Crystal & Symmetry & System & Method & Remark & Result \\
\hline
ordered Hf$_{0.5}$Zr$_{0.5}$O$_{2}$ & Pc & nitrogen at the oxygen position paired with a vacancy on the oxygen sublattice (NO–VO), polar orthorhombic phase, Hf and Zr in alternate (001) planes, charge 0, spin 1/2, on the O site with 1 Hf and 2 Zr at a mean 2.11 Å and the O site with 2 Hf and 2 Zr at a mean 2.19 Å, about C1 symmetry, nucleus: Zr with 5 O at 2.04 to 2.26 Å and 1 N at 2.07 Å, 3.93 Å from the atom with the most spin & PBEsol on HSE06 geometries & the isotropic part is numerically unsure by about 3 MHz; the isotropic part lacks core polarization & ⁹¹Zr Fermi contact term A$_{iso}$ -18.8 MHz \\
bare Ru(0001) surface & - & reaction HfCp(NMe2)3 → Hf(C5H5)(NMe2)2* + NMe2* (HfCp(NMe2)3 = (cyclopentadienyl)tris(dimethylamido)hafnium) at a full inhibitor layer of butanal (bound by butanal → C4H7O* + ½ H2; 3.8 per nm²), 1.57 nm² supercell & rev-vdW-DF2//r2SCAN+rVV10 & not checked against measurements; an unconfirmed saddle & transition-state energy relative to the separated reactants 1.85 eV; E$_{a}$ from the adsorbed state 2.44 eV; change in transition-state energy due to the inhibitor (inhibited − uninhibited, most favorable site on each) 3.63 eV \\
gas-phase reaction e + RhOBr$_{2}$ → RhOBr + Br⁺ + 2e & - & - & r2SCAN-D4//ωB97X-D3(BJ) & not checked against measurements & minimum energy thermochemically required for the reaction at 0 K 14.60 eV \\
HfO$_{2}$ + 18.8 at.% Yb (cation basis), orthorhombic Pbca, antipolar, with 4.69% of O sites empty to balance the dopant charge & - & fully relaxed Hf$_{26}$Yb$_{6}$O$_{61}$ supercell, one special quasi-random structure & HSE06 on r2SCAN+rVV10 geometries & not checked against measurements; the polar phase is strongly distorted; a more distorted form of the stress-free polar phase is lower; the antipolar phase is strongly distorted & relative energy (polar Pca2_1 phase = 0) -27.3 meV per formula unit \\
methyl-terminated amorphous SiO$_{2}$ with residual OH (2.8 Si-CH$_{3}$ and 1.4 OH per nm²), a model of SiOCH & - & reaction Ru(C6H6)(chd) → Ru(C6H6)* + chd (with further changes of bonds; Ru(C6H6)(chd) = (benzene)(1,3-cyclohexadiene)ruthenium), 1.45 nm² supercell & r2SCAN+rVV10 & one patch of a glass that a learned potential made; other bonds change too; the slab may have a lower form & length of the Ru-O bond created by the reaction, measured in the product 1.96 Å \\
a-InGaZnO$_{4}$ obtained at a quenching rate of 270 K ps⁻¹ & - & Zn atom (bonded to 4 O at 1.93 to 2.07 Å), pristine structure from quench run 1 & r2SCAN with semicore states & such values missed their lab check; a learned potential made the glass & nuclear quadrupole coupling constant C_Q of ⁶⁷Zn 20.5 MHz \\
clean CoSi$_{2}$(111) surface with Si–Co–Si trilayer termination & - & Zr atom (bonded to 4 Cl, and to Co and 2 Si of the surface) of intact adsorbed ZrCl4, adsorption density 0.91 nm⁻² & PBEsol ΔSCF on r2SCAN+rVV10 geometries & its lab check passed, but had no case like this; its calibration, in a metal, may not carry over; at best metastable, as a reacted form is lower; less sure for a transition metal in a compound & BE(Zr 3d5/2) relative to the Fermi edge with single-line experimental calibration 180.50 eV \\
monoclinic P21/c Hf$_{0.5}$Zr$_{0.5}$O$_{2}$ with 6.25% cation-site Ca doping and 3.12% of O sites vacant for charge compensation & - & lattice-matched to the polar phase's (111) plane under +2% biaxial strain, own minimum-energy orientation, cation disorder from a single Hf$_{15}$Zr$_{15}$Ca$_{2}$O$_{62}$ SQS & DFT-LDA & not checked against measurements & short lattice constant of the pseudocubic cell 4.923 Å; median of the three pseudocubic lattice parameters 5.080 Å; max(a$_{pc}$, b$_{pc}$, c$_{pc}$) 5.288 Å \\
Si0.5Ge0.5(100)-(2×1), with one H on each dimer atom & - & C atom (in C5H13AlO; bonded to 3 H and Al; one of 2 alike) of reacted AlMe2(OiPr) (inserted into a surface Ge-Si bond), coverage 0.82 per nm² & r2SCAN ΔSCF on r2SCAN+rVV10 geometries & not checked against measurements; one random arrangement of the alloy; other products may be lower & ΔE$_{B}$(C 1s) relative to gaseous Me2AlOiPr (reference C bound to 3 H and Al) -1.57 eV; initial-state part of the C 1s shift (relative to C bonded to 3 H and Al in gaseous AlMe2(OiPr)) 0.02 eV; final-state (screening) part of the C 1s shift (relative to C bonded to 3 H and Al in gaseous AlMe2(OiPr)) -1.59 eV \\
aqueous half-reaction [Ni(OH)(H2O)5]²⁺ + H⁺ + e⁻ ⇌ [Ni(H2O)6]²⁺ & - & - & PBE0-D3(BJ)/SMD//B3LYP-D4 with no outer waters & the same calculation in ωB97M-V/SMD missed its lab check; the method's mean absolute error on like measurements is 0.38 V; a ligand is largely a radical, so the oxidation state is only formal & standard half-cell reduction potential versus SHE 2.72 V \\
Si-O bond scission in Si(CH$_{3}$)$_{3}$-OSiH$_{3}$ (low-k SiCOH cluster model) by aqueous HF$_{2}$⁻ in the presence of NH$_{4}$⁺ & - & direct reaction with 1 M pre-associated etchant without forming an adduct, 3 extra explicit solvent waters & r2SCAN-D4/SMD//B3LYP-D4 & this method missed its lab check; the change with temperature is unreliable & decadic logarithm of the Eyring–Polanyi rate per bond in s⁻¹ at 80 °C with the pre-formed etchant complex at 1 mol dm⁻³ 0.2 \\
rutile-based superlattice of TiO$_{2}$ and ZrO$_{2}$ layered parallel to the (100) plane & - & layer thicknesses of 5 and 1 cation planes, stress-free P2 structure & DFT-LDA & not checked against measurements; the rutile cell can't hold a distortion that may lower it; its symmetry isn't settled & computed band gap 1.93 eV \\